Calculated properties

Crystal, Space group, Case, Method, Remark, Result
gaseous Et2S, -, name: diethyl sulfide, G0W0@ωB97X-D3(BJ)//ωB97X-D3(BJ), -, "binding energy of occupied level 1, counted from the highest, with levels of like energy grouped 8.6 eV; binding energy of occupied level 2, counted from the highest, with levels of like energy grouped 10.9 eV; binding energy of occupied level 3, counted from the highest, with levels of like energy grouped 12.0 eV; binding energy of occupied level 4, counted from the highest, with levels of like energy grouped 12.9 eV; binding energy of occupied level 5, counted from the highest, with levels of like energy grouped 13.2 eV; binding energy of occupied level 6, counted from the highest, with levels of like energy grouped 13.5 eV"
"Si(100)-(2×1), with one F on each dimer atom", -, "one impact of a neutral 75 eV Ar atom, incident along the normal, aimed at a point 0.1 Å from the highest atom, which is F, on a line that passes 0.11 Å from F 1.5 Å above the top and 0.60 Å from Si at the top, slab at 0 K", r2SCAN molecular dynamics, "the slab is thin for this impact; one trajectory, not a mean", final KE of the retained atoms (t = 614 fs) 10.74 eV; net potential energy gained by the end of the 614 fs simulation 27.53 eV; energy dissipated by the damping representing the surrounding solid by the end of the 614 fs run 35.90 eV
ordered Hf₀.₅Zr₀.₅O₂, "Pc, no. 7", "W-for-Hf substitution next to a C-for-O substitution (WHf–CO), polar orthorhombic phase, Hf and Zr in alternate (001) planes, charge -1, spin 1/2, on the O site with 1 Hf and 2 Zr at a mean 2.11 Å, about C1 symmetry, nucleus: O with 1 Hf at 2.04 Å, 1 W at 2.09 Å and 1 Zr at 2.11 Å, 2.09 Å from the atom with the most spin", r2SCAN on HSE06 geometries, in a test radical the isotropic part was over 25% off the all-electron value, isotropic ¹⁷O HFCC -7.00 MHz; ¹⁷O anisotropic HFCC A_aniso (A∥ = A_iso + 2A_aniso) -5.03 MHz
single Pb atom on freestanding monolayer 1H-MoTe₂ with a V_Mo defect, -, -, rev-vdW-DF2 on r2SCAN+rVV10 geometries, not checked against measurements; a trap on the path costs more to leave; leaving the opening costs more, trans-sheet penetration energy barrier measured from the as-landed position 1.10 eV